Simulation summary

Formula  Symmetry  System  Theory  Remark  Specific surface energy [J m⁻²]
Pd3MnMg2(10-10) surface  P-3m1  film 3.8 angstroms in thickness  HSE06  not the ground state; doubtful: it includes the strain energy of another functional's geometry  1.35
AgBaF5(100) surface  P-1  film 8.3 angstroms in thickness  PBEsol  -  0.33
Pd6ZnIn5  C2/m  (010) surface, 13.7 Å film  LDA  doubtful: it includes the strain energy of another functional's geometry  1.16
AuAsTe(100) surface  P2_1/c  film 12.3 angstroms in thickness  PET-MAD-S 1.6 (machine-learned potential)  -  0.43
GaNi2Mg(110) surface  P4/mmm  film 8.3 angstroms in thickness  MS-PBEl  doubtful: it includes the strain energy of another functional's geometry  1.20
LuZnSn2  P4/nmm  (100) surface, 6.4 Å film  HSE06  doubtful: it includes the strain energy of another functional's geometry  1.00
Al3Pt2Sr2(100) surface  C2/m  film 4.9 angstroms in thickness  SOGGA  doubtful: it includes the strain energy of another functional's geometry  1.04
InPd7Sb2(100) surface  I4/mmm  film 4.0 angstroms in thickness  r2SCAN  -  1.19
KAuC2  P4/mmm  (110) surface, 14.9 Å film  PBEsol  -  0.15
L12 Ni3Mn(311) surface  Pm-3m  film 5.3 angstroms in thickness  HISS  doubtful: it includes the strain energy of another functional's geometry  1.59
RhLaAsF(101) surface  P4/nmm  film 3.6 angstroms in thickness  r2SCAN  -  0.91
Ga2IrBa(10-10) surface  P6_3/mmc  film 7.4 angstroms in thickness  r2SCAN+D3(BJ)-ATM+SOC  -  1.12